Calculated properties

When NaNb2RbSe4 (P-3m1) is calculated with r²SCAN+rVV10, the electron effective mass in the lightest direction is 0.56 m_e, the maximum directional electron effective mass is 1.50 m_e, the splitting between the lowest and next conduction bands at the conduction band minimum is 0.57 eV, the minimum energy separation to the next conduction band for states near the CBM is 0.34 eV, the energy of the lowest opposite-spin conduction state above the conduction band minimum is 0.00 eV and the hole effective mass in the lightest direction is 0.45 m_e.

We ran r²SCAN+rVV10 on 1T-HfSe2 (P-3m1) and found that its electron effective mass in the lightest direction is 0.38 m_e, its maximum directional electron effective mass is 1.75 m_e, its splitting between the lowest and next conduction bands at the conduction band minimum is 2.80 eV, its minimum energy separation to the next conduction band for states near the CBM is 2.56 eV, its energy of the lowest opposite-spin conduction state above the conduction band minimum is 0.00 eV and its hole effective mass in the lightest direction is 0.33 m_e.

We ran DFT (r2SCAN) on zinc-blende BeTe and found that its electron effective mass in the lightest direction is 0.38 m_e, its maximum directional electron effective mass is 0.38 m_e, its electron density-of-states effective mass is 1.07 m_e, its splitting between the lowest and next conduction bands at the conduction band minimum is 0.64 eV, its minimum energy separation to the next conduction band for states near the CBM is 0.63 eV and its energy of the lowest opposite-spin conduction state above the conduction band minimum is 0.00 eV.

We ran DFT (r2SCAN) on ClISn (Pnma) and found that its electron effective mass in the lightest direction is 0.33 m_e, its maximum directional electron effective mass is 1.37 m_e, its splitting between the lowest and next conduction bands at the conduction band minimum is 0.22 eV, its minimum energy separation to the next conduction band for states near the CBM is 0.00 eV, its energy of the lowest opposite-spin conduction state above the conduction band minimum is 0.00 eV and its hole effective mass in the lightest direction is 1.87 m_e.

When ZnSnO2 (Cmc21) is calculated with r²SCAN+rVV10, the electron effective mass in the lightest direction is 0.31 m_e, the maximum directional electron effective mass is 0.89 m_e, the splitting between the lowest and next conduction bands at the conduction band minimum is 1.89 eV, the minimum energy separation to the next conduction band for states near the CBM is 1.63 eV, the energy of the lowest opposite-spin conduction state above the conduction band minimum is 0.00 eV and the hole effective mass in the lightest direction is 0.75 m_e.

When Cu4KO4Tl3 (C2) is calculated with r²SCAN+U, the electron effective mass in the lightest direction is 0.32 m_e, the maximum directional electron effective mass is 0.74 m_e, the splitting between the lowest and next conduction bands at the conduction band minimum is 0.71 eV, the minimum energy separation to the next conduction band for states near the CBM is 0.60 eV, the energy of the lowest opposite-spin conduction state above the conduction band minimum is 0.00 eV and the hole effective mass in the lightest direction is 0.73 m_e.